Q: What does PBEsol + Landauer transport give for P-decorated Σ5 (210)[001] symmetric tilt GB in face-centred cubic Ir (substituting for Ir, 1.21 solute atoms per nm²) (remark: the same calculation in r2SCAN missed its lab check on pure metals' clean boundaries; may not be converged)?
A: The specific resistance added to the clean boundary's is 0.102 fΩ m², the specific resistance is 0.550 fΩ m², the mean electron reflection probability is 53.2 % and the Landauer conductance per area is 0.9675 ×10¹⁵ S/m².